Be-Hf co-doped wurtzite GaN with 8.33% Be and 8.33% Hf on the cation sites, zero stress, single Ga40Be4Hf4N48 SQS, homogeneous polarization switching via the nonpolar h-BN-like phase | LDA (remark: the same calculation in r2SCAN+rVV10 missed its lab check; real films switch at far lower fields) | intrinsic coercive field from the maximum slope of the switching path, forward 29.7 MV/cm | intrinsic coercive field for backward switching, from the steepest slope of the energy path 30.4 MV/cm
TiN (Fm-3m), In migration by the vacancy mechanism, on N's site, paired with a vacancy of N | RPBE on r2SCAN geometries (remark: not checked against measurements) | impurity–vacancy binding energy (positive if attractive) 0.21 eV
amorphous SiO2 with free OH at a surface density of 1.4 groups/nm², one impact of a neutral 50 eV Ar atom, incident at 55° from the normal, on a line that passes 1.36 Å from O 3.6 Å below the top and 1.60 Å from O 4.2 Å below the top, slab at 0 K | r2SCAN+rVV10 on r2SCAN geometries (remark: not checked against measurements; a longer run might end differently; one trajectory, not a mean; a learned potential made the glass) | net reaction energy of the Ar impact, relaxed slab with Ar and all ejecta at rest, against the untouched slab and free projectile 5.11 eV
calcium-doped P6₃mc ZnO with 1.39% substitution on the zinc sublattice (5.9×10²⁰ dopant atoms/cm³), regularly spaced neutral dopants, constrained to the pristine r2SCAN cell, no SO coupling | r²SCAN (remark: not checked against measurements) | number of free charge carriers in the host bands per impurity atom 0.00
hexagonal BN (P63mc), WZ, [10-10] tension, other σij = 0 | PBEsol (remark: not checked against measurements) | engineering strain corresponding to the ideal tensile strength 12.5 %
dissociation of adsorbed CHCCHCHCHC into adsorbed CCHCHCHCC and H on the Al/Ru-terminated RuAl(110) surface | harmonic transition-state theory on rev-vdW-DF2 (remark: this method missed its lab check on barriers) | log10(kf/s⁻¹) at 200 °C 4.9 | log10(kf/s⁻¹) at 300 °C 6.5 | log10(kf/s⁻¹) at 400 °C 7.6 | log10 kb (s⁻¹ per site, unit coverages) at 300 °C 7.1
Mo impurity at the Σ27 (115)/[1-10] symmetric tilt grain boundary in fcc Cu, number of solute atoms per unit GB area = 1.0 nm⁻² | PBEsol (remark: the same calculation in r2SCAN missed its lab check; may depend on the cell's size) | E_seg at the most stable site (reference: most stable site in bulk Cu, negative = bound) -0.45 eV
reaction Al(Me-amd)Cl2* → Al(Me-amd)Cl* + Cl* on Al/Cu-terminated θ-CuAl2(101), Me-amd: N,N'-dimethylacetamidinate | RPBE//rev-vdW-DF2 (remark: this method puts whole depositions too far uphill) | reaction energy at infinite separation of the adsorbed species 0.00 eV
cubic W (Pm-3n), vacancy-mediated migration of Ni, substitutional on the W site, paired with V_W | RPBE on r2SCAN geometries (remark: the same calculation in r2SCAN missed its lab check on differences between solutes) | diffusion activation energy at the equilibrium vacancy concentration 6.15 eV | extrinsic diffusion activation energy (fixed vacancy concentration) 2.68 eV
bimolecular oxidative-addition reaction between RhCl(PF3)(g) and H2S(g) producing RhH(SH)Cl(PF3)(g) | ωB97X-D3(BJ) | charge on the rhodium centre in the product by Hirshfeld partitioning 0.31 e
gaseous Y(tBu)Cl2, name: (tert-butyl)dichloroyttrium | G0W0@ωB97X-D3(BJ)//ωB97X-D3(BJ) (remark: not checked against measurements) | vertical ionization energy from occupied level 1 (counted from the HOMO, degenerate levels as one) 8.2 eV | vertical ionization energy from occupied level 2 (counted from the HOMO, degenerate levels as one) 11.3 eV | vertical ionization energy from occupied level 3 (counted from the HOMO, degenerate levels as one) 11.5 eV | vertical ionization energy from occupied level 4 (counted from the HOMO, degenerate levels as one) 11.7 eV | vertical ionization energy from occupied level 5 (counted from the HOMO, degenerate levels as one) 12.1 eV | vertical ionization energy from occupied level 6 (counted from the HOMO, degenerate levels as one) 12.3 eV
the second transition state in the aqueous cleavage of the Si-H bond of SiH2(SiH3)-H (a cluster model of silicon) by NH2O⁻, 3 further explicit waters, etchant at 1 mol/L, associative path; at this point: Si-H breaks and H transfer | ωB97M-V/SMD//B3LYP-D4 | WBI of the Si–H bond to the leaving group 0.18 | net atomic charge of the silicon centre from intrinsic atomic orbitals 0.76 e | IAO partial charge of the leaving hydrogen atom -0.27 e
rhombohedral LaAlO3 (R-3c), Ca on La's site next to Si on Al's site, charge 0, atom: O with 1 Si at 1.80 Å, 1 Al at 1.98 Å, 3 La at 2.52 to 2.84 Å and 1 Ca at 2.72 Å, 1.8 Å from the defect | r2SCAN ΔSCF (remark: such values missed their lab check) | O 1s binding energy shift with respect to the pristine bulk 0.34 eV | initial-state contribution to the O 1s core-level shift relative to the perfect crystal 0.29 eV | core-hole screening component of the oxygen 1s XPS chemical shift vs. the defect-free crystal 0.05 eV
GaN, V_Ga-Mn_Ga, charge -2, spin 3/2, about Cs symmetry, nucleus: Ga with 4 N at 1.94 to 1.95 Å, 3.2 Å from the atom with the most spin, mean of 2 alike, the higher in isotropic coupling's size of 2 such | HSE06 (remark: may be spin-contaminated) | ⁶⁹Ga quadrupolar coupling constant CQ -3.86 MHz | EFG asymmetry (Vxx − Vyy)/Vzz 0.28 | integrated spin magnetization in the atom's Voronoi volume 0.011 electrons | PAW-sphere s spin population of the atom 0.003 electrons | PAW-sphere p spin population of the atom 0.005 electrons | atomic d spin population ρd (PAW sphere) 0.003 electrons
amorphous In-Zn-O with In:Zn = 1:2, In atom (bonded to 6 O at 2.06 to 2.40 Å), pristine structure from quench run 5 | r²SCAN (remark: such values missed their lab check, which had only other elements; a learned potential made the glass) | C_Q (e²qQ/h) of ¹¹⁵In -95 MHz | electric-field-gradient (EFG) asymmetry η 0.72
Au(100) + 11.9 F/nm² (adsorbed on the bare surface), removal of one surface atom as AuF2(g), in-plane supercell area: 1.34 nm2 | r2SCAN+rVV10 (remark: not checked against measurements; a rebuilt layer, which a real surface needn't reach; an upper bound) | ΔE_removal at the most favorable site found, with any ligands drawn from the surface 2.93 eV
ordinary Si-O bond near the interface of HfSiO4 with Si(001), 0.1 Å into the Si from interface 1, the upper (001) face of Si against HfSiO4, total charge 0, reaction: among the atoms of Si-O + H2O, a step that breaks O-H and forms Si-O and O-H | r²SCAN (remark: one path at one site in one model; a more direct path may be much lower; only H's modes are counted; not checked against measurements) | change in forward barrier height due to zero-point energy, for hydrogen -0.027 eV | ΔE_ZPE‡ (forward, D) -0.019 eV | ZPE correction to the reverse activation energy (H) -0.023 eV | ΔE_ZPE,rev (D) -0.016 eV | zero-point energy contribution to ΔE of reaction, with hydrogen -0.004 eV | ΔZPE of reaction for D -0.003 eV
m-HfO2, Zr_Hf-W_Hf, charge 0, spin 1, about C1 symmetry, nucleus: Hf with 7 O at 2.04 to 2.24 Å, 3.4 Å from the atom with the most spin | DD-PBE0 on HSE06 geometries | integrated spin magnetization in the atom's Voronoi volume 0.004 electrons
2H-MoS2 (P63/mmc) with Se on 6.25% of the S sites (2.3×10²¹ cm⁻³), bulk layered crystal, periodic array of neutral dopants, at the undoped r2SCAN+rVV10 lattice, no spin-orbit coupling | TASK on r2SCAN+rVV10 geometries (remark: the same calculation in HSE06 missed its lab check; other states lie between the host-like edges; the band edge that is followed isn't the host's outermost in this method) | calculated change in the gap between the host-like VBM and CBM on doping -0.027 eV
1L In2Se2Te (α-In2Se3 prototype, bottom→top Se-In-Se-In-Te), the polar form is the one with its fourfold metal below, lowest form kept from a search in a 3×1 cell, on the polar form's lattice, space group P1 | r2SCAN+rVV10 (remark: not checked against measurements; rough, as the gap is nearly or fully closed; only roughly relaxed, and may have returned to the polar or another known form) | E − E_polar 30.00 meV per 5-atom cell | absolute electrostatic potential step across it 0.09 V | distance between the top and bottom atomic planes 6.81 Å
reaction Ti(C6H6)2(g) + 2 SiH4(g) → TiSi2(s) + C6H6(g) + 3 C2H4(g) + H2(g) | optB88-vdW//rev-vdW-DF2 (remark: this method missed its lab check, putting depositions too far uphill) | ΔE_rxn (electronic) -0.98 eV | Gibbs free energy of reaction at 200 °C and 1 bar partial pressure of each gas -2.13 eV | Gibbs free energy of reaction at 300 °C and 1 bar partial pressure of each gas -2.44 eV | Gibbs free energy of reaction at 400 °C and 1 bar partial pressure of each gas -2.74 eV
TaSi2 (P6222), In migration by the vacancy mechanism, on Si's site, paired with a vacancy of Si | PBEsol on r2SCAN geometries (remark: not checked against measurements) | impurity–vacancy binding energy (positive if attractive) 0.25 eV
elementary step SiH3Cl* → SiH3* + Cl* on RuSi(110) (CsCl structure, Ru/Si termination) precovered with 13.4 O nm⁻², periodic surface cell of 0.97 square nanometres | r2SCAN+rVV10//rev-vdW-DF2 (remark: the same calculation in rev-vdW-DF2 missed its lab check on clean surfaces' barriers; the surface itself rearranges; the layer rearranges into a lower form than its reference; it may split as it lands; the layer has a lower arrangement that the search missed; the barrier may be too high, as the path starts above the reactants' lowest state; counts from the reactant's rearranged layer; the top may be too high, as its layer is in a higher form than the reactant's; may include a further rebuilding of the surface) | activation energy from the adsorbed reactant 2.44 eV
beryllium-doped ZnO, hexagonal BN-like polymorph with planarity enforced, 8.33% cation-site doping, Zn44Be4O48 SQS supercell, one configuration, coherent with wurtzite (0001) at +2% biaxial strain | LDA (remark: not checked against measurements) | relative energy with respect to the wurtzite film 179.3 meV per formula unit
oxidation of the In–Sb bond in the InSb cluster model In(OH)2(H2O)-SbH2 by Br2 in aqueous solution, reactants plus 3 explicit H2O, etchant conc. 1 M, multistep oxidative route | PBE0-D3(BJ)/SMD//B3LYP-D4 (remark: this method missed its lab check; the change with temperature is unreliable; the metal has fewer neighbors than in many solids, so may react far more easily than its film; the metal may hold too few waters; ωB97M-V's barriers on metals are below measured ones) | log10 of the pseudo-first-order Eyring rate constant per bond in s⁻¹ at 80 °C and 1 mol/L etchant 9.4
amorphous Ga-Zn-O with Ga:Zn = 5:1, O atom (bonded to 2 Ga and 1 Zn; to 3 Ga without the defect; 2.92 Å from the defect) at an O vacancy (charge 0; the missing O was bonded to 2 Ga and 1 Zn; nearest metals Ga at 1.3 Å, Zn at 1.8 Å, Ga at 2.4 Å, Ga at 2.9 Å and Zn at 3.5 Å) | r²SCAN (remark: not checked against measurements; a learned potential made the glass; with the core hole its sign may differ) | O 1s XPS binding energy shift (initial-state approximation) referenced to the mean of all O sites in the defect-free film -0.07 eV | O 1s binding energy shift without final-state effects, relative to the same atom in the absence of the defect -0.28 eV
V_In defect in the interface region of Al2O3 on In0.5Ga0.5As(110), interface 2 (lower In0.5Ga0.5As (110) vs Al2O3), 7.0 Å into In0.5Ga0.5As, site with 4 As bonds | HSE06 (remark: one site in one model) | net magnetic moment (spin only) in charge state -2 1 μ_B | shortest distance between As atoms on opposite sides of the vacancy, charge state -2 3.57 Å | Hirshfeld spin population of the most spin-polarized atom, As, charge state -2 0.51 μ_B
Zr(CH3O)(CH3) adsorbed on Si-terminated ZrSi2(021) (axes c < a < b) | rev-vdW-DF2 (remark: this method missed its lab check) | energy of formation from Zr(s), CH4(g), H2O(g) and H2(g) -0.94 eV
a-In-Sn-O (In:Sn = 5:1) containing an H_i defect, average over samples | HSE06 (remark: a learned potential made the glass; not checked against measurements; the RPA puts such levels lower in energy) | position of the (+1/-1) defect level below the bottom of the conduction band (energetically most favourable site for each charge, hydride centres only at -1) -1.47 eV
homogeneous gas-phase protolytic reaction between MoO(NH2)3Cl and NH3 producing MoO(NH2)4 and HCl | ωB97M-V//ωB97X-D3(BJ) (remark: this method missed its lab check on transition metals' reaction enthalpies) | reaction enthalpy ΔHr (298 K) 101.8 kJ mol⁻¹ | molar Gibbs energy change on reaction at 100 °C and a pressure of 1 bar 101.7 kJ mol⁻¹ | molar Gibbs energy change on reaction at 200 °C and a pressure of 1 bar 101.6 kJ mol⁻¹ | molar Gibbs energy change on reaction at 300 °C and a pressure of 1 bar 101.2 kJ mol⁻¹ | molar Gibbs energy change on reaction at 400 °C and a pressure of 1 bar 100.7 kJ mol⁻¹
ZnO:S (wurtzite, 4.17% of anion sites substituted), Zn48O46S2 cell relaxed to zero stress, spatially uniform P reversal passing through the layered hexagonal configuration | r2SCAN+rVV10 | average displacement of the anions with respect to the cations 1.263 Å | effective charge of an anion over its travel -1.99 e
HfSiO4 (I41/amd), Mn on Hf's site, charge +2, spin 5/2, about Cs symmetry | DD-PBE0 on HSE06 geometries | total spin-up minus spin-down population of the Hf atoms -0.01 electrons | total spin-up minus spin-down population of the Mn atoms 3.04 electrons | total spin-up minus spin-down population of the O atoms 1.98 electrons | total spin-up minus spin-down population of the Si atoms -0.01 electrons